At the r2SCAN meta-GGA level, Cu1 Lu1 O2 [P63/mmc] (remark: doubtful) shows a hole mass (harmonic mean over directions) of 4.607 m_e. According to r2SCAN meta-GGA, La2PdZnO6 [R-3] has a hole mass (harmonic mean over directions) of 2.383 m_e, a shear modulus (Hill average) of 63.04 GPa, a Young's modulus (Hill average) of 168.1 GPa, an elastic constant C11 of 262.5 GPa and an elastic constant C12 of 139.6 GPa. According to MACE-MPA-0 (machine-learned potential), BaZrTe3 [Cmmm] has a volume of 35.5 Å³ per atom. At the DFT (PBEsol) level, As1 K1 Te2 [R3m] shows an elastic Debye temperature of 202.3 K. At the SevenNet-0 (machine-learned potential) level, Rb1 Rh1 S2 [R-3m] shows a lowest optical phonon at the zone centre (negative if imaginary) of 72.44 cm⁻¹. At the HSE06 hybrid DFT level, HfNbC [R3m] (on the lattice of TiNbC) shows a calculated band gap of 0.00 eV. According to DFT (PBEsol), RbKBaSrBr6 [R3] has an elastic constant C33 of 17.20 GPa, an elastic constant C44 of 6.42 GPa, a Poisson's ratio (Hill average) of 0.363, a longitudinal speed of sound in a polycrystal of 2.619 km/s, a transverse speed of sound in a polycrystal of 1.215 km/s and an elastic Debye temperature of 118.8 K. At the EAM (force field) level, Cu1 Ni2 Ta1 [P4/mmm] (remark: without LO-TO splitting) shows a highest zone-center phonon of 240 cm⁻¹. According to DFT (PBEsol), Lu1 O1 P1 Zn1 [R-3m] has a volume of 15.4 Å³ per atom. At the r2SCAN-L level, Au2 Mg1 Sc1 Si2 [P-6m2] (remark: doubtful: it includes the strain energy of another functional's geometry) shows a formation energy of -0.50 eV per atom. At the DFT (PBEsol) level, La1 Sc4 [I4/mmm] shows an elastic Debye temperature of 254.5 K. At the DFT (PBEsol) level, InAlPSb [R3m] shows a density of states within about 0.2 eV of the Fermi level of 0.080 states/eV per atom. According to DFT (PBEsol), Rh3 W1 [Pm-3m] has a lowest optical phonon at the zone centre (negative if imaginary) of 101.0 cm⁻¹, an electron-phonon coupling constant λ of 0.400 and an electrons' mean free path at 300 K of 6.672 nm. At the SOGGA level, C49 HfSi2 [Cmcm] (+1.5% biaxial strain in the (010) plane) shows a calculated band gap of 0.00 eV. In the lab, unstrained HfSi2 (Cmcm) shows a band gap of 0 eV (metallic, no gap). According to HSE06 hybrid DFT, Cu1 O6 Sc3 [P-1] (on the lattice of Gd3CuO6) has a calculated smallest direct gap of 2.123 eV. At the r2SCAN meta-GGA level, cubic double perovskite Sr2AlNbO6 (+2% biaxial strain in the (001) plane, other dimensions held) shows a mean distance to the nearest neighbour of 2.113 Å, a shortest distance from O to its first shell of neighbours of 1.907 Å and a longest distance from O to its first shell of neighbours of 2.009 Å. According to r2SCAN meta-GGA, Mo1 Nb1 Si4 [C2/m] has a lowest optical phonon at the zone centre (negative if imaginary) of 199.4 cm⁻¹. According to r2SCAN meta-GGA, Ca4Po3S [Pm-3m] has an electron effective mass of 0.36 electron masses. According to DFT (PBEsol), Ba2 Na1 Sr1 [Cmm2] (on the lattice of Ba2SrCa) has a density of states within about 0.2 eV of the Fermi level of 1.106 states/eV per atom, a Drude plasma energy (mean over directions) of 2.582 eV and a resistivity times mean free path, ρλ (mean over directions) of 27.42 10⁻¹⁶ Ω m². At the DFT (PBEsol) level, Ag3TeO4F [P-43m] shows a lowest optical phonon at the zone centre (negative if imaginary) of 33.44 cm⁻¹. According to r2SCAN meta-GGA, Mg3 O8 V2 [Cmce] (+1.2% uniaxial strain along [001]) has a longest distance from Mg to its first shell of neighbours of 2.136 Å. At the MACE-MPA-0 (machine-learned potential) level, Ba2 O5 Y2 [C2/m] (-3% uniaxial strain along [100]) shows an energy relative to the unstrained cell of 5.345 meV/atom and a uniaxial stress, positive in tension of -3.200 GPa. At the r2SCAN meta-GGA level, Al3 La1 [R-3m] shows a density of states within about 0.4 eV of the Fermi level of 0.351 states/eV per atom. According to BEEF-vdW, AuIn3As2Te2 [P-4m2] (+6.75% shear strain between [110] and [001]) has an energy relative to the unstrained cell of 10.25 meV/atom and a shear stress of 1.485 GPa.